First-principles data

At the a mean-field microkinetic model on rev-vdW-DF2 (worse than guessing on published processes) level, plasma-free ALD of Ru metal on Ru(10-15) with bis(cyclopentadienyl)ruthenium(II) and H2 (doses: 10 Pa for 2 s then 100 Pa for 10 s, with 5 s purges) (remark: this model missed its lab check; every site acts as a step edge in the model; the precursor already loosens a ligand as it lands; the model has no sink for the precursor's carbon, so any that stays limits growth; no growth of Ru, with solid C favoured; that may be false, as this functional puts deposition too far uphill) shows a net Ru GPC at 100 °C of 0.00 atoms/nm², a net Ru GPC at 200 °C of 0.00 atoms/nm² and a net Ru GPC at 400 °C of 0.10 atoms/nm².